an extra Y atom in fluorosilicate glass (SiOF) with 7% F (q = +2, midgap Fermi level, mean over the most stable site in each supercell) was studied in DFT (r2SCAN) (remark: not checked against measurements; the glass is a bond-switching model), where its solution energy (against bulk Y) equals 0.11 eV and its solution energy (against a free Y atom) equals -4.00 eV.
Within rev-vdW-DF2, an adatom of Re on free-standing monolayer 2H-MoS2 (remark: the same atoms are lower as another defect; such values missed their lab check) is found to have a transition level above valence band (+2/+1) of -0.78 eV, a transition level below conduction band (+2/+1) of 2.51 eV, a transition level relative to the vacuum level (+2/+1) of -6.94 eV, a transition level above valence band (+1/0) of 0.55 eV, a transition level below conduction band (+1/0) of 1.17 eV and a transition level relative to the vacuum level (+1/0) of -5.61 eV.